When the aqueous half-reaction [Co(C10H12N2O8)]⁻ + H2O + e⁻ ⇌ [Co(C10H12N2O8)(H2O)]²⁻ (ligand, in any protonation state: ethylenediaminetetraacetate) is calculated with ωB97M-V/SMD//B3LYP-D4 with 12 explicit outer waters (remark: the method's mean absolute error on like measurements is 0.19 V), the standard reduction potential vs SHE is 0.70 V. When the aqueous half-reaction [PtCl2(OH)2(H2O)2] + 2 e⁻ ⇌ [PtCl2(OH)2]²⁻ + 2 H2O is calculated with PBE0-D3(BJ)/SMD//B3LYP-D4 with no outer waters and a literature proton hydration energy (remark: the same calculation in ωB97M-V/SMD missed its lab check; the method's mean absolute error on like measurements is 0.38 V), the standard reduction potential vs SHE is 0.66 V.